Computed values

Q: What does r2SCAN with spin–orbit coupling give for holes in ThB2O5 [C2/c]?
A: The S at carrier concentration 1e+18 cm⁻³ and T = 600 K is 771 uV/K, the S at carrier concentration 1e+19 cm⁻³ and T = 600 K is 573 uV/K, the S at carrier concentration 1e+20 cm⁻³ and T = 600 K is 375 uV/K and the S at carrier concentration 1e+21 cm⁻³ and T = 600 K is 180 uV/K.